DFT results

Within rSCAN, BSbO4 (space group I-4) (remark: doubtful) is found to have a hole effective mass mh* harmonically averaged over directions of 2.906 m_0.
Within BLYP, LaB6 (space group Pm-3m) is found to have a calculated E_gap of 0.0 eV.
Within GGA-PBE, VTiO4 (space group Cmmm) (-0.75% biaxial strain in the (100) plane) is found to have a volume of 10 Å³ per atom.
Within PBE+D3, AlInPAs (space group R3m) is found to have a minimum optical phonon frequency ω_min at the Γ point (imaginary modes negative) of 66.07 cm⁻¹.